Calculated properties

When the YbNiAl (10-10) surface in No. 189 (11.4 Å slab) is calculated with BEEF-vdW (remark: doubtful: it includes the strain energy of another functional's geometry), the surface energy σ is 1.14 J/m². When the Rb2Cu2HfTe4 (010) surface in No. 12 (8.3 Å slab) is calculated with PET-OMat-S (machine-learned potential), the surface energy σ is 0.20 J/m². When the Zn4STe3 (100) surface in No. 121 (5.9 Å slab) is calculated with PBEsol+D3 (remark: doubtful: it includes the strain energy of another functional's geometry), the surface energy σ is 0.38 J/m². We ran LDA on the (100) surface of MgNi2P2 in I4/mmm (5.7 Å film) (remark: doubtful: it includes the strain energy of another functional's geometry) and found that its surface energy σ is 1.32 J/m². We ran optB88-vdW on the (010) surface of Fe2Pd6Cu in Fmmm (10.9 Å film) (remark: doubtful: it includes the strain energy of another functional's geometry) and found that its surface energy σ is 1.61 J/m². We ran HSE06 on the Ga4AlAsSb4 (010) surface in No. 8 (4.3 Å slab) and found that its surface energy σ is 0.44 J/m². When the NiCuAl2 (110) surface in No. 225 (4.1 Å slab) is calculated with LDA (remark: doubtful: it includes the strain energy of another functional's geometry), the surface energy σ is 1.58 J/m². When the Ca2RhZn3 (10-10) surface in No. 194 (13.8 Å slab) is calculated with LDA (remark: doubtful: it includes the strain energy of another functional's geometry), the surface energy σ is 1.27 J/m². We ran PBEsol on the AgAsO3 (110) surface in No. 12 (12.2 Å slab) and found that its surface energy σ is 0.69 J/m². We ran BEEF-vdW on the (110) surface of SrAuBi in F-43m (7.5 Å film) (remark: doubtful: it includes the strain energy of another functional's geometry) and found that its surface energy σ is 0.48 J/m². When the Nb4W3Mo4 (110) surface in No. 12 (8.9 Å slab) is calculated with HISS (remark: doubtful: it includes the strain energy of another functional's geometry), the surface energy σ is 3.43 J/m². When the HfPd3 (0001) surface in No. 166 (11.5 Å slab) is calculated with r2SCAN+D3(BJ), the surface energy σ is 2.13 J/m². When a (11-20)-oriented surface of yttrium fluoroselenide (YSeF) in No. 194 (7.9 Å slab) is calculated with HSE06, the surface energy σ is 0.62 J/m². We ran r2SCAN+SOC on the InAl4P3Sb2 (11-20) surface in No. 160 (6.2 Å slab) (remark: doubtful: it includes the strain energy of another functional's geometry) and found that its surface energy σ is 0.73 J/m². We ran LDA on the MoPd2 (110) surface in No. 63 (8.3 Å slab) (remark: doubtful: it includes the strain energy of another functional's geometry) and found that its surface energy σ is 3.10 J/m². We ran HSE06 on the Nb2W2Mo3 (100) surface in No. 12 (14.9 Å slab) (remark: doubtful: it includes the strain energy of another functional's geometry) and found that its surface energy σ is 3.44 J/m². When the (100) surface of Cu2MnSiS4 in I-42m (5.3 Å film) is calculated with r2SCAN, the surface energy σ is 0.58 J/m². When the InAlAsSb (100) surface in No. 31 (15.1 Å slab) is calculated with PET-MAD-S 1.6 (machine-learned potential), the surface energy σ is 0.54 J/m². When the YTiGe (100) surface in No. 139 (6.0 Å slab) is calculated with r2SCAN+rVV10 (remark: doubtful: it includes the strain energy of another functional's geometry), the surface energy σ is 1.85 J/m². When the (10-10) surface of ZrFeSb in P63mc (11.2 Å film) is calculated with PET-OMat-S (machine-learned potential), the surface energy σ is 1.50 J/m². When the (11-20) surface of K2SiH6 in P-3m1 (10.6 Å film) is calculated with MS1 (remark: doubtful: it includes the strain energy of another functional's geometry), the surface energy σ is 0.40 J/m². We ran HSE06 on the LiAgMoO4 (100) surface in No. 82 (5.0 Å slab) and found that its surface energy σ is 0.24 J/m². When the AuCu2Zn (110) surface in No. 47 (17.4 Å slab) is calculated with LDA (remark: doubtful: it includes the strain energy of another functional's geometry), the surface energy σ is 1.42 J/m². We ran HSE06 on the (010) surface of MnGa2O4 in C2/m (4.5 Å film) (remark: not the ground state) and found that its surface energy σ is 1.35 J/m². When the (101) surface of LaNi4Zn2 in I4/mmm (11.7 Å film) is calculated with vdW-DF2 (remark: doubtful: it includes the strain energy of another functional's geometry), the surface energy σ is 1.06 J/m². When the Ru3CuAl8 (010) surface in No. 71 (12.5 Å slab) is calculated with r2SCAN+SOC (remark: doubtful: it includes the strain energy of another functional's geometry), the surface energy σ is 1.68 J/m². When the (11-20) surface of TiMo2 in P-3m1 (8.8 Å film) is calculated with HSE03 (remark: doubtful: it includes the strain energy of another functional's geometry), the surface energy σ is 2.71 J/m². We ran HSE06 on the Ta4Ru (100) surface in No. 87 (3.6 Å slab) (remark: doubtful: it includes the strain energy of another functional's geometry) and found that its surface energy σ is 3.07 J/m². When the Pd6Zn2B (111) surface in No. 225 (18.3 Å slab) is calculated with BEEF-vdW (remark: doubtful: it includes the strain energy of another functional's geometry), the surface energy σ is 1.19 J/m². When the Mg2Rh6C (111) surface in No. 225 (9.0 Å slab) is calculated with r2SCAN, the surface energy σ is 1.95 J/m². We ran PBEsol+SOC on the (100) surface of U2Ru2Sn in P4/mbm (11.2 Å film) (remark: doubtful: it includes the strain energy of another functional's geometry) and found that its surface energy σ is 1.86 J/m². When the Zr2IrP (010) surface in No. 11 (7.6 Å slab) is calculated with SG4 (remark: doubtful: it includes the strain energy of another functional's geometry), the surface energy σ is 2.10 J/m².